Calculated properties

SCAN predicts that CsCl-type tin antimonide (space group Pm-3m, #221) (remark: doubtful) has a mean Fermi velocity of 12.69 10⁵ m/s. DFT-r2SCAN predicts that tetragonal WCa2TeO8 (space group I-4, #82) ((100)-plane biaxial strain: -1%) has a lattice constant c of 11.25 Å, a density of 5.548 g/cm³, a mean distance to the nearest neighbour of 1.916 Å, a shortest distance from O to its first shell of neighbours of 1.797 Å, a longest distance from O to its first shell of neighbours of 1.830 Å and a strain normal to the (100) plane of 0.971 %. DFT-PBEsol predicts that rhombohedral Ru4GeSi3 (space group R3, #146) has an energy of formation of -0.58 eV per atom. DFT-PBEsol gives cubic Ni3CoSi8 (space group Pm-3m, #221) an energy of formation of -0.52 eV per atom.